{"compound": "NbWS4", "system": "2D slab, biaxial strain ε∥ = +1.5%", "method": "PBE", "work function φ [eV]": 5.96}
{"compound": "NbS2", "system": "2D slab, biaxial strain ε∥ = +2%", "method": "r2SCAN", "work function φ [eV]": 6.28}
{"compound": "C", "system": "2D slab", "method": "PBE", "remark": "doubtful", "work function φ [eV]": 4.29}
{"compound": "TiPtSe2Te2", "system": "sheet", "method": "r2SCAN", "remark": "doubtful", "work function φ [eV]": 4.41}
{"compound": "Sn2Se3Te", "system": "sheet", "method": "PBE", "remark": "doubtful", "work function φ [eV]": 5.51}
{"compound": "WReSe4", "system": "2D slab", "method": "PBEsol+SOC", "work function φ [eV]": 4.34}
{"compound": "TiSeTe", "system": "sheet", "method": "PBE", "remark": "doubtful", "work function φ [eV]": 4.82}
{"compound": "GeSe2", "system": "2D slab", "method": "PBEsol", "work function φ [eV]": 5.52}
{"compound": "Ga2SeTe2", "system": "2D slab", "method": "PBEsol", "work function φ [eV]": 4.54}
{"compound": "Re2Se3S", "system": "2D slab, at the lattice parameters of Ta2Se3S", "method": "revPBE", "remark": "doubtful", "work function φ [eV]": 4.61}
{"compound": "Mo2SeTe3", "system": "2D slab, biaxial strain ε∥ = +0.75%", "method": "rSCAN", "remark": "doubtful", "work function φ [eV]": 4.63}
{"compound": "Zr4S5Te2Se", "system": "2D slab", "method": "PBEsol", "remark": "doubtful", "work function φ [eV]": 5.21}
{"compound": "TiSnSSe3", "system": "2D slab", "method": "r2SCAN", "work function φ [eV]": 5.96}
{"compound": "CuCo2I6", "system": "2D slab", "method": "r2SCAN", "work function φ [eV]": 5.36}
{"compound": "Ge4S5Se3", "system": "sheet", "method": "LDA", "remark": "doubtful", "work function φ [eV]": 5.78}
{"compound": "HfSnSe2Te2", "system": "sheet, on the lattice of HfTiSe2Te2", "method": "r2SCAN", "work function φ [eV]": 5.04}
{"compound": "Ta3NbS8", "system": "2D slab, biaxial strain ε∥ = +1%", "method": "PBEsol", "work function φ [eV]": 6.04}
{"compound": "SnSTe", "system": "2D slab, biaxial strain ε∥ = -0.5%", "method": "PBE", "remark": "doubtful", "work function φ [eV]": 5.70}
{"compound": "ZrSnSe4", "system": "sheet, +2% uniaxial strain in its plane, at right angles to a shortest lattice vector", "method": "PBE", "work function φ [eV]": 5.81}
{"compound": "NbSn3S8", "system": "sheet, +1% biaxial strain in its plane", "method": "PBEsol", "work function φ [eV]": 6.02}
{"compound": "CuO", "system": "2D slab, at the lattice parameters of SnO", "method": "PBEsol", "work function φ [eV]": 5.84}
{"compound": "SnSiSe4", "system": "2D slab", "method": "RPBE+SOC", "remark": "doubtful", "work function φ [eV]": 5.41}
{"compound": "WNbTe4", "system": "2D slab, biaxial strain ε∥ = -1%", "method": "LDA", "work function φ [eV]": 5.02}
{"compound": "Hf2Te3S3", "system": "2D slab, biaxial strain ε∥ = +2%", "method": "PBEsol", "work function φ [eV]": 4.65}